Computed values

formula	space group	case	method	remark	result
ZrSi₅N₈	F4̄3m	using the GeSi₅N₈ cell parameters	GFN1-xTB (tight binding)	doubtful	harmonic average of the effective mass of holes over crystal directions 5.078 m_0
Hg₃BeS₂Se₂	R3m	-	TPSSh	-	calculated Eg 0.4 eV
LuVNO	P4/mmm	-	mTASK	-	magnetization M 0.0 μB per atom
Ag₄Mo	I4/mmm	-	r2SCAN	-	atomic volume 17 Å³ per atom
Pt2CuZn	Pmmm	-	r2SCAN	-	DOS within ~0.2 eV of EF 0.328 states/eV per atom; mean Fermi velocity ⟨vF⟩ 7.754 10⁵ m/s; G_Hill 62.62 GPa; polycrystalline Young's modulus (Hill) 170.2 GPa; energy relative to the I4/mmm phase 7.68 meV per atom; Voigt-Reuss-Hill Poisson ratio ν_VRH 0.359
TiAl₂BaO₆	P4/mmm	using the BaAl₂HfO₆ cell parameters	PBEsol	-	effective mass of electrons 0.93 m_0
GaCuZn₂Se₄	Fmm2	-	HSE06	-	median energy of optical excitations 6.346 eV
InGa3Al2N6	C222	-1% biaxial strain in the (001) plane	evGW0@PBEsol	-	calculated smallest direct gap 3.027 eV
GaIrCaSrO₆	Cm	-2% [001] uniaxial strain	r2SCAN	-	atomic volume 12 Å³ per atom
In₂Ti₆N	P3̄m1	4.5 GPa	optB88-vdW	-	DOS within ~0.2 eV of EF 1.186 states/eV per atom
Zn₂Mg₂SSe₂Te	Amm2	-	PBEsol	-	strong-absorption onset (α = 10 μm⁻¹) 2.922 eV; reflectivity R(λ = 589 nm) 22.61 %; refractive index at a wavelength of 589 nm 2.810; 589 nm extinction coefficient 0.082; refractive index at a wavelength of 193 nm 2.231; 193 nm extinction coefficient 1.966
Zn₁₀PtNi	Imm2	-	r2SCAN	-	atomic volume 14 Å³ per atom